We ran r2SCAN meta-GGA on monoclinic SbNbO$_{4}$ (P2$_{1}$/c) and found that its average distance from Sb to its 6 nearest neighbors is 2.401 Å.
We ran r2SCAN meta-GGA on monoclinic Sc$_{6}$Sb$_{2}$PS$_{3}$ (C2/m) and found that its average distance from Sb to its 6 nearest neighbors is 2.850 Å.
When monoclinic Sb$_{3}$AsS$_{2}$Se$_{4}$ (Cm) is calculated with r2SCAN+D3(BJ), the average distance from Sb to its 6 nearest neighbors is 2.825 Å and the average distance from As to its 6 nearest neighbors is 2.772 Å.
We ran r2SCAN+D3(BJ) on monoclinic Bi$_{3}$SbTe$_{6}$ (Pm) and found that its average distance from Sb to its 6 nearest neighbors is 3.101 Å and its average distance from Bi to its 6 nearest neighbors is 3.151 Å.
When Ba4SbAs3O14 (C2/m) is calculated with r2SCAN meta-GGA, the average distance from Sb to its 6 nearest neighbors is 2.029 Å and the average distance from As to its 6 nearest neighbors is 1.900 Å.
When monoclinic BiSb$_{3}$Te$_{6}$ (Pm) is calculated with r2SCAN+D3(BJ), the average distance from Sb to its 6 nearest neighbors is 3.088 Å and the average distance from Bi to its 6 nearest neighbors is 3.139 Å.
When monoclinic BiSbSe$_{3}$ (P2$_{1}$/m) is calculated with HSE06 hybrid DFT, the average distance from Sb to its 6 nearest neighbors is 2.910 Å.
We ran r2SCAN+D3(BJ) on monoclinic BiSbSeTe$_{2}$ (P2/m) and found that its average distance from Sb to its 6 nearest neighbors is 3.011 Å and its average distance from Bi to its 6 nearest neighbors is 3.050 Å.
When monoclinic ScBiSb$_{2}$Se$_{2}$Te$_{4}$ (Pm) is calculated with r2SCAN+D3(BJ), the average distance from Sb to its 6 nearest neighbors is 2.995 Å and the average distance from Bi to its 6 nearest neighbors is 3.104 Å.